Zn3CdS3Se [P3m1, trigonal] | PET-MAD-S 1.6+D3(BJ) (machine-learned potential) | incompressibility 69 GPa
ZrMo2N3 [P6322] | LDA | incompressibility 344 GPa
PbCdSe2 [P4/mmm] | PBEsol | incompressibility 60 GPa
Nb3Ta4C7 [R3m, rhombohedral] | PET-OMat-S (machine-learned potential) | incompressibility 302 GPa